{"formula": "a-HfO2 surface at a coverage of 6.7 OH/nm²", "case": "band of the O-H stretch of OH bonded to two Hf (the lower in wavenumber of 2 such; one mode per cell) at the reacting site after the step O-HfCl3* + H2O → O-HfCl2(OH)* + HCl (earlier: HfCl4 binds at O-H and loses Cl as HCl), 1.2 nm² cell", "xc": "DFT-PBEsol", "remark": "such values missed their lab check in r2SCAN+rVV10; one small patch, and a learned potential made the glass; the product may have lower forms", "harmonic normal-mode frequency [cm^-1]": 3593}
{"formula": "β-Si3N4(0001) with 6.0 NH2 and 6.0 NH per nm²", "case": "band of the bend of CH bonded to two C and Ru (mixed with the C-C stretch of CH bonded to two C and Ru; the highest in wavenumber of 4 such; 2 modes per cell) at the reacting site after the step N-H* + RuCp2 → N-Ru(C5H5)* + CpH, 1.5 nm² cell", "xc": "HSE06-D3(BJ)", "remark": "such values missed their lab check in r2SCAN+rVV10; the product may have lower forms", "intensity-weighted mean harmonic frequency [cm^-1]": 1447}
{"formula": "(110)-oriented germanium with hydrogen surface termination outside the reaction site", "case": "band of the Ge-H stretch of GeH bonded to three Ge (one mode per cell) beside the reacting site before the step SiH2Cl2(g) → SiHCl2* + H* (at two bonded surface atoms (bare Ge and bare Ge)), 1.4 nm² cell", "xc": "DFT-PBEsol", "harmonic normal-mode frequency [cm^-1]": 1958}
{"formula": "α-cristobalite SiO2(101) with 4.9 single silanols per nm²", "case": "band of the O-H stretch of OH bonded to Si (one mode per cell) at the reacting site before the step O-SiMe3* + SiH2Cl2 → O-SiH2Cl* + SiMe3Cl (earlier: SiMe3(NMe2) binds at O-H and loses NMe2 as HNMe2), 1.6 nm² cell", "xc": "DFT-PBEsol", "remark": "such values missed their lab check in r2SCAN+rVV10", "harmonic normal-mode frequency [cm^-1]": 3652}
{"formula": "Si(100)-(2×1), with one OH and one H on each dimer, and every OH on the same side of the row", "case": "band of the symmetric Si-C stretch of CH3 bonded to Si (mixed with the symmetric Si-O stretch of O bonded to two Si; one mode per cell) at the reacting site after the step O-H* + SiMe3(NMe2) → O-SiMe3* + HNMe2, 1.2 nm² cell", "xc": "rev-vdW-DF2", "remark": "the product may have lower forms", "harmonic normal-mode frequency [cm^-1]": 633}
{"formula": "Ru(0001) with no preadsorbed species", "case": "band of the symmetric C-H stretch of CH2 bonded to C and Ru (one mode per cell) at the reacting site after the step Pt(MeCp)Me3 → C9H15Pt* + H* (Pt(MeCp)Me3 dissociates at a C-H bond of the ring's methyl), 1.0 nm² cell", "xc": "rev-vdW-DF2", "remark": "such values missed their lab check in r2SCAN+rVV10; the product may have lower forms", "harmonic normal-mode frequency [cm^-1]": 2964}
{"formula": "(0001)-oriented α-Al2O3 with a hydroxylated surface (15.3 bridging OH sites/nm²)", "case": "band of the Al-O stretch of OH bonded to two Al (3 modes per cell) at the reacting site after the step O-H* + HfCl4 → O-HfCl3* + HCl, 1.4 nm² cell", "xc": "rev-vdW-DF2", "remark": "such values missed their lab check in r2SCAN+rVV10; the product may have lower forms; less sure, as it couples to atoms that were held", "intensity-weighted mean harmonic frequency [cm^-1]": 683}
{"formula": "Co(0001) with no preadsorbed species", "case": "band of the symmetric Co-Cl stretch of Cl bonded to three Co (mixed with the motion of the slab's own bonds; one mode per cell) at the reacting site after the step MoOCl4 → MoOCl3* + Cl*, 0.8 nm² cell", "xc": "rev-vdW-DF2", "remark": "such values missed their lab check in r2SCAN+rVV10; the product may have lower forms", "harmonic normal-mode frequency [cm^-1]": 307}
{"formula": "4H-SiC", "sg": "P63mc", "case": "B on Si's site next to Mg on Si's site, 4H polytype, charge 0, C1 symmetry, local vibrational mode: the 3rd highest of 3, mostly of atoms other than the defect's B, in a phonon gap", "xc": "PBEsol at r²SCAN's lattice", "remark": "its lab check passed, but had no case like this; the ground state's spin is unsure", "mode frequency (harmonic) [cm^-1]": 650}
{"formula": "Si0.5Ge0.5(100) with OH on the Si atom and H on the Ge atom of every dimer, alternating sides along the row", "case": "band of the Si-O stretch of OH bonded to Si (mixed with the bend of OH bonded to Si; motion of the slab's own bonds; one mode per cell) at the reacting site after the step O-H* + Hf(NMe2)4 → O-Hf(NMe2)3* + HNMe2, 1.2 nm² cell", "xc": "rev-vdW-DF2", "remark": "one random arrangement of the alloy; the product may have lower forms", "harmonic normal-mode frequency [cm^-1]": 769}
{"formula": "wurtzite aluminum nitride", "sg": "P63mc", "case": "B-B pair (BAl–BAl), charge +1, C1 symmetry, local vibrational mode: the 2nd highest of 2", "xc": "PBEsol at r²SCAN's lattice", "mode frequency (harmonic) [cm^-1]": 971}
{"formula": "cubic Y2O3", "sg": "Ia-3", "case": "Ge on Y's site next to interstitial H, charge 0, C1 symmetry, local vibrational mode: the 2nd highest of 3, a bend or wag of H across its bond to O", "xc": "PBEsol at r²SCAN's lattice", "mode frequency (harmonic) [cm^-1]": 846}
{"formula": "bare InAs(110)", "case": "band of the C-H stretch of CH3 bonded to N (the higher in wavenumber of 2 such; 2 modes per cell) at the reacting site after the step SiMe3(NMe2) → SiMe3* + NMe2*, 1.6 nm² cell", "xc": "DFT-PBEsol", "remark": "the product may have lower forms", "intensity-weighted mean harmonic frequency [cm^-1]": 2867}
{"formula": "2H-MoS2", "sg": "P63/mmc", "case": "N on S's site next to a vacancy of S, 2H polytype, at the measured lattice, charge 0, Cs but nearly C3v symmetry, local vibrational mode: the 3rd highest of 3", "xc": "DFT-PBEsol", "remark": "may lie within the host's longitudinal optical band", "mode frequency (harmonic) [cm^-1]": 491}
{"formula": "a-InGaZnO4 surface at a coverage of 6.9 OH/nm²", "case": "band of the Ga-O stretch of OH bonded to Ga (one mode per cell) at the reacting site after the step O-SiH3* + H2O → O-SiH2(OH)* + H2 (earlier: SiH3(NiPr2) binds at O-H and loses NiPr2 as HNiPr2), 1.2 nm² cell", "xc": "rev-vdW-DF2", "remark": "such values missed their lab check in r2SCAN+rVV10; one small patch, and a learned potential made the glass; the product may have lower forms", "harmonic normal-mode frequency [cm^-1]": 582}
{"formula": "hexagonal gallium nitride", "case": "N-N pair (N_i–N_i), charge 0, C1 symmetry, local vibrational mode: the 2nd highest of 7 found about its light atoms, mainly a stretch of N-N", "xc": "RPBE at r²SCAN's lattice", "mode frequency (harmonic) [cm^-1]": 1163}